1. TaRh3 in R-3m: DFT (r2SCAN) N(E) within ~0.4 eV of E_F 0.559 states/eV per atom, Voigt–Reuss–Hill shear modulus 169.9 GPa, E_VRH 425.7 GPa, VRH Poisson's ratio 0.253, longitudinal wave velocity of the polycrystalline aggregate 6.036 km s⁻¹, speed of sound (shear waves, polycrystal) 3.472 km s⁻¹
2. tetragonal Ag₂CuVTe₄ in P4̄2m, no. 111, Co(Cu), sublattice concentration 1/4: DFT (LDA) total spin magnetic moment of the cell 0.000 Bohr magnetons, maximum local spin moment 0.000 Bohr magnetons
3. monoclinic Ga₃Al₂N₂P₃ in Cm, no. 8: MN15 theoretical maximum bandgap in the neighbourhood of the Fermi energy 2.288 eV, theoretical highest occupied to lowest unoccupied eigenvalue gap 2.288 eV
4. cubic InSnSb in F4̄3m, no. 216: DFT-PBEsol theoretical E_gap 0.00 eV